Simulation summary

[r²SCAN+rVV10] Q³ α-cristobalite SiO2(101) surface (4.9 SiOH nm⁻²), band of the Si-O stretch of O bonded to Mo and Si (mixed with the Mo-O stretch of O bonded to Mo and Si; one mode per cell) at the reacting site before the step O-MoCl3(OH)* + H2O → O-MoCl2(OH)2* + HCl (earlier: MoCl5 binds at O-H and loses Cl as HCl, then H2O replaces the grafted group's Cl with OH, releasing HCl), 1.6 nm² cell (remark: not checked against measurements): infrared intensity per cell for polarization perpendicular to the surface = 370 km/mol